Simulation summary

[PBEsol] HgCdSTe [P3m1], ε_[11-20] = +0.75%, uniaxial: average Poisson strain = -0.277 %
[r2SCAN] HfZr3CN3 [R3m], ε_[1-100] = +0.5%, uniaxial: average Poisson strain = -0.123 %